## Nb2NiP (10-1) surface (#11), P-terminated, with Nb beneath
r2SCAN meta-GGA results
direction-averaged surface stress (tensile positive): 1.4 N/m

## AlAuCa (001) surface (#62), Ca-terminated, with Au beneath
r2SCAN meta-GGA results
direction-averaged surface stress (tensile positive): 1.0 N/m